DFT results

Crystal  Case  Theory  Remark  Result
β-Si3N4(0001) with 6.0 NH2 and 6.0 NH per nm²  band of the antisymmetric N-H stretch of hydrogen-bonded NH2 bonded to Si (one mode per cell) at the reacting site after the step N-H* + RuCp2 → N-Ru(C5H5)* + CpH, 1.5 nm² cell  r2SCAN+rVV10  such values missed their lab check in r2SCAN+rVV10; the product may have lower forms; rough for a hydrogen-bonded group  anharmonic wavenumber estimated from a Morse potential 3405 cm⁻¹
am-InGaZnO$_4$ with a surface OH concentration of 6.9 per nm²  Si atom (in C2H7NSi; bonded to H and N, and to 2 O of the surface) of the adsorbed product of the step O-H* + O-SiH(NMe2)2* → (O)2SiH(NMe2)* + HNMe2 (earlier: SiH(NMe2)3 binds at O-H and loses NMe2 as HNMe2), coverage 0.86 per nm²  r2SCAN ΔSCF on r2SCAN+rVV10 geometries  its lab check passed, but had no case like this; one small patch, and a learned potential made the glass; the surface is metastable, as it has a lower form; the product may have lower forms  Si 2p3/2 BE (vs. E$_{vac}$ of the adsorbate-free surface, one-point calibration to experiment) 105.96 eV